Simulation summary

[AM05] Mg3As2 (P42/nmc), neutral Mg vacancy (site 3 of 3), 40-atom cell, Mg-rich (remark: doubtful: it includes the strain energy of another functional's geometry): formation energy = 3.22 eV
[MACE-MPA-0 (machine-learned potential)] monoclinic Ni₃Fe₂(100) slab (C2/m, no. 12), 10.6 Å thick: surface formation energy = 2.55 J/m^2
[DFT-LDA] MgMnTi2O6 (R3), neutral Mg vacancy, 40-atom cell: cell spin magnetic moment = 18 Bohr magnetons, largest single-site spin moment (m_max) = 4.505 Bohr magnetons
[DFT-LDA] tetragonal Zr₂N (P4₂/mnm, no. 136), neutral Oᵢ, simulation box of 24 atoms: average DOS within approximately ±0.4 eV of the Fermi level = 0.497 states/eV per atom
[r2SCAN meta-GGA] rhombohedral Al₄GaP₄As(112̄0) slab (R3m, no. 160), 3.9 Å thick: surface formation energy = 0.76 J/m^2
[revTPSS] rhombohedral GaScMgO₄ (R3m, no. 160): electron effective mass m* = 0.40 m_e
[rSCAN] monoclinic Sn₄Ag₆Cd₃Li₃ (Cm, no. 8) (remark: doubtful: it includes the strain energy of another functional's geometry): energy relative to the composition-weighted average of Li₃Ag₃Sn₂ and Cd₃Ag₃Sn₂ in their Pmm2 forms = -33.14 meV per atom
[DFT (PBE)] zinc-blende SnGe, In_{Sn}, on 1 of 16 sublattice sites: cell parameter a = 6.203 Å, mean distance between the dopant and its 4 nearest neighbours = 2.661 Å, volumetric strain based on volume per atom = -0.139 %
[r2SCAN+rVV10] monoclinic TiHf₂Se₆ (C2/m, no. 12) (remark: doubtful: it includes the strain energy of another functional's geometry): heat of formation = -1.46 eV atom⁻¹
[DFT (PBEsol)] rock-salt YAs (Fm-3m), neutral Y interstitial, 32-atom cell: average DOS within approximately ±0.4 eV of the Fermi level = 0.214 states/eV per atom
[PBEsol0] MgZnSSe (I212121) (remark: doubtful: it includes the strain energy of another functional's geometry): energy relative to the composition-weighted average of Zn₂SSe and Mg₂SSe in their P4̄m2 forms = 9.183 meV per atom
[RPBE] hexagonal AlMoNbC (P6̄m2, no. 187), neutral Cᵢ, relative to the pure elements, supercell of 32 atoms (remark: doubtful: it includes the strain energy of another functional's geometry): formation energy = 0.87 eV
[SevenNet-l3i5 (machine-learned potential)] t-zirconium oxide(100) slab, 9.1 Å thick: surface formation energy = 1.27 J/m^2; vs experiment: ZrO2 (tetragonal, P42/nmc): mean surface energy = 0.9 J/m² (nanostructure, surface enthalpy, nanocrystalline samples, area from XRD crystallite size, oxide melt solution calorimetry)
[DFT (PBE)] GaInN2 (R-3m), (10-10) surface, 3.6 Å film (remark: doubtful: it includes the strain energy of another functional's geometry): surface formation energy = 1.42 J/m^2
[DFT (PBEsol)] BP, (110) film, about 10 Å thick: computed band-gap energy = 0.42 eV
[DFT (PBE)] cubic CdLi₃(110) slab (Fm3̄m, no. 225), 13.9 Å thick: average DOS within approximately ±0.2 eV of the Fermi level = 0.485 states/eV per atom